DFT results

HSE06 hybrid DFT predicts that AgVF5 in C2/c, no. 15 has a calculated band gap of 2.53 eV.